Computed values

| Formula | Symmetry | Case | Theory | Remark | Result |
|---|---|---|---|---|---|
| rhombohedral ordered Cd<sub>0.75</sub>Hg<sub>0.25</sub>Se | No. 160 | - | PET-OMat-S (machine-learned potential) | - | volume 30.1 Å³ per atom |
| tetragonal AlNb<sub>3</sub>W<sub>2</sub> | No. 123 | - | DFT (r2SCAN) | - | phonon-limited resistivity at 300 K 27.6 μΩ cm |
| orthorhombic CoCu<sub>4</sub>FeTa<sub>2</sub> | No. 65 | - | DFT (r2SCAN) | - | volume 12.6 Å³ per atom |
| cubic AuFe<sub>4</sub>Zr | No. 216 | - | DFT (r2SCAN) | without LO-TO splitting | highest zone-center phonon 356 cm⁻¹ |
| cubic CsRbS | No. 216 | - | DFT (r2SCAN) | - | electron effective mass 0.36 electron masses |
| monoclinic CaSe<sub>5</sub>Ti<sub>2</sub> | No. 5 | - | hybrid DFT (HSE06) | - | volume 25.0 Å³ per atom |
| WNi2Al3 | P4/mmm | - | optB88-vdW | - | volume 13.1 Å³ per atom |
| tetragonal CuMg | No. 123 | - | DFT-LDA | - | resistivity times mean free path, ρλ (along c) 8.215 10⁻¹⁶ Ω m² |
| tetragonal Hg<sub>2</sub>LiSe<sub>4</sub>Tl | No. 121 | - | DFT (r2SCAN) | - | density 6.778 g/cm³; mean distance to the nearest neighbour 2.597 Å; lattice constant a 6.107 Å; lattice constant c 12.20 Å; mean distance from Se to its 4 nearest neighbours 2.644 Å |
| tetragonal GaWZn<sub>2</sub> | No. 123 | - | PET-OMat-S (machine-learned potential) | - | lowest optical phonon at the zone centre (negative if imaginary) 120.3 cm⁻¹ |
| tetragonal Bi<sub>2</sub>Ca<sub>4</sub>O | No. 139 | - | hybrid DFT (HSE06) | - | calculated band gap 1.45 eV |
| monoclinic ordered Cu<sub>2</sub>ZrSe<sub>2.5</sub>S<sub>0.5</sub> | No. 8 | - | PET-OMAD-S+D3(BJ) (machine-learned potential) | - | volume 18.6 Å³ per atom |
| CaF2-type platinum dialuminide | - | +1.12% shear strain between [001] and [110] | DFT (r2SCAN) | - | lowest optical phonon at the zone centre (negative if imaginary) 236.0 cm⁻¹ |
| tetragonal Cu<sub>2</sub>GeMgSe<sub>4</sub> | No. 121 | +3% uniaxial strain along [001] | DFT (r2SCAN) | - | volume 22.8 Å³ per atom |
| tetragonal AuNbTiZr | No. 99 | - | hybrid DFT (HSE06) | - | volume 18.5 Å³ per atom |
| cubic BaPRb | No. 216 | - | PET-OMAD-S (machine-learned potential) | - | longitudinal speed of sound in a polycrystal 2.644 km/s; transverse speed of sound in a polycrystal 1.110 km/s; elastic Debye temperature 111.1 K |
| hexagonal Se<sub>2</sub>SnTa | No. 187 | -2.25% uniaxial strain along [1-100], other dimensions held | rev-vdW-DF2 | without LO-TO splitting | highest zone-center phonon 280 cm⁻¹ |
| CsKCdO2 | C2/m | - | hybrid DFT (HSE06) | - | electron effective mass 0.42 electron masses |
| tetragonal AuFRaSe | No. 129 | -0.5% biaxial strain in the (110) plane | hybrid DFT (HSE06) | - | lattice constant a 4.472 Å; lattice constant c 9.382 Å; density 9.221 g/cm³; mean distance to the nearest neighbour 2.746 Å; shortest distance from Ra to its first shell of neighbours 2.730 Å; longest distance from Ra to its first shell of neighbours 2.730 Å |
| orthorhombic InNbTi<sub>2</sub> | No. 65 | - | DFT (PBEsol) | - | density of states within about 0.4 eV of the Fermi level 1.069 states/eV per atom |
| trigonal C<sub>4</sub>Si<sub>2</sub>VW | No. 156 | - | hybrid DFT (HSE06) | - | density of states within about 0.2 eV of the Fermi level 0.232 states/eV per atom |
| trigonal BeTe<sub>3</sub>Zn<sub>2</sub> | No. 156 | - | HSEsol | - | calculated smallest direct gap 2.746 eV |
| cubic Be<sub>4</sub>OS<sub>3</sub> | No. 215 | - | N12-SX | - | volume 12.1 Å³ per atom |
| orthorhombic ordered GaP<sub>0.25</sub>Sb<sub>0.75</sub> | No. 65 | - | DFT (PBEsol) | without LO-TO splitting | highest zone-center phonon 202 cm⁻¹ |
| orthorhombic Al<sub>2</sub>Ta<sub>3</sub>Zr | No. 42 | on the lattice of ZrTa3Ga2 | DFT (r2SCAN) | - | mean distance to the nearest neighbour 2.681 Å; mean distance from the Al site to its 10 nearest neighbours 2.705 Å |
| orthorhombic Sr<sub>2</sub>SnO<sub>4</sub> (strontium orthostannate) | No. 64 | -1% biaxial strain in the (100) plane | MACE-MPA-0+D3(BJ) (machine-learned potential) | without LO-TO splitting | highest zone-center phonon 747 cm⁻¹ |
| trigonal Ge<sub>2</sub>S<sub>2</sub>TeZn | No. 156 | - | PET-OMAD-S (machine-learned potential) | without LO-TO splitting | highest zone-center phonon 251 cm⁻¹ |
| tetragonal BaGeSiZn<sub>2</sub> | No. 107 | - | DFT-LDA | - | formation energy -0.38 eV per atom |
| orthorhombic AgAl<sub>2</sub>Co<sub>4</sub>Cu | No. 65 | +4.5% biaxial strain in the (001) plane, other dimensions held | mBEEF | - | magnetic moment 0.78 μB per atom |
| SnSTe | C2/m | +0.8% biaxial strain in the (100) plane | DFT-LDA | - | volume 27.0 Å³ per atom |
| monoclinic O<sub>4</sub>PbPt | No. 10 | - | r2SCAN-L | doubtful: the gap is so narrow that the bands may be crossed or inverted | calculated smallest direct gap 0.523 eV |
| tetragonal B<sub>2</sub>CSe | No. 122 | on the lattice of B2CS | DFT (PBEsol) | - | lowest optical phonon at the zone centre (negative if imaginary) 254.1 cm⁻¹ |